Calculated properties

HSE06 gives V_O defect in the interface region of a-ZrO₂ on a-Al₂O₃ (in the amorphous Al₂O₃, 0.9 Å away from interface 1) (remark: one site in one model; shallow levels aren't counted; includes a wider rearrangement of the stack; a lower structure may be missing) a stable charge with the Fermi level at the VBM of amorphous ZrO2 of 2 e and a stable charge with the Fermi level at the CBM of amorphous ZrO2 of 0.00 e.